Fe on Ga's site next to a vacancy of N in wurtzite GaN (P63mc) (charge +3, spin 5/2, about C3v symmetry, nucleus: Fe with 4 N at 1.90 to 2.33 Å and 3 Ga at 2.71 Å, part of the defect and with the most spin) was studied in HSE06 (remark: transition-metal guests' couplings missed their lab check; the orbital term is left out, and may be large), where its principal ⁵⁷Fe hyperfine value (smallest in size) equals -4.22 MHz, its principal ⁵⁷Fe hyperfine value (middle in size) equals -4.22 MHz, its principal ⁵⁷Fe hyperfine value (largest in size) equals -5.18 MHz and its core-polarization part of the isotropic ⁵⁷Fe hyperfine coupling equals -26.6 MHz.
Within HSE06, In at a substitutional site next to Fe in an interstitial position in diamond cubic Si (charge +1, spin 2, about Cs symmetry, nucleus: Fe with 9 Si at 2.41 to 2.85 Å and 1 In at 2.77 Å, part of the defect and with the most spin) (remark: transition-metal guests' couplings missed their lab check; the orbital term is left out, and may be large) is found to have a principal ⁵⁷Fe hyperfine value (smallest in size) of -5.90 MHz, a principal ⁵⁷Fe hyperfine value (middle in size) of -13.4 MHz, a principal ⁵⁷Fe hyperfine value (largest in size) of -16.8 MHz and a core-polarization part of the isotropic ⁵⁷Fe hyperfine coupling of -25.5 MHz.
A Fe-on-Al substitution in sapphire (Al2O3) (charge +2, spin 3/2, about C3 symmetry, nucleus: Fe with 6 O at 1.80 to 1.91 Å, part of the defect and with the most spin) was studied in HSE06 (remark: transition-metal guests' couplings missed their lab check; the orbital term is left out, and may be large), where its principal ⁵⁷Fe hyperfine value (smallest in size) equals -14.1 MHz, its principal ⁵⁷Fe hyperfine value (middle in size) equals -14.2 MHz, its principal ⁵⁷Fe hyperfine value (largest in size) equals -14.2 MHz and its core-polarization part of the isotropic ⁵⁷Fe hyperfine coupling equals -32.1 MHz.
Within HSE06, Fe in an interstitial position in beta-Si3N4 (charge +2, spin 2, about Ci symmetry, nucleus: Fe with 6 N at 2.38 Å, part of the defect and with the most spin) (remark: transition-metal guests' couplings missed their lab check; the orbital term is left out, and may be large) is found to have a principal ⁵⁷Fe hyperfine value (smallest in size) of -4.60 MHz, a principal ⁵⁷Fe hyperfine value (middle in size) of -21.5 MHz, a principal ⁵⁷Fe hyperfine value (largest in size) of -22.4 MHz and a core-polarization part of the isotropic ⁵⁷Fe hyperfine coupling of -31.2 MHz.